DFT results

With r²SCAN, we obtain for Sc4SbS3 (space group P6_3/mmc) a share of the equilibrium shape on {0001} of 0.0 %.

Calculations on θ-dinickel silicide with r²SCAN yield a share of the equilibrium shape on {0001} of 4.6 %.

Calculations on V4AlC3 MAX phase (space group P63/mmc) with r²SCAN yield a share of the equilibrium shape on {0001} of 19 %.

With r²SCAN, we obtain for epsilon-ditungsten carbide a share of the equilibrium shape on {0001} of 7.6 %.

Calculations on Y3SnN2 (space group P6_3/mmc) with r²SCAN yield a share of the equilibrium shape on {0001} of 2 %.

With r²SCAN, we obtain for trivanadium tetrasulfide (V3S4) (space group P6_3/m) a share of the equilibrium shape on {0001} of 4 %.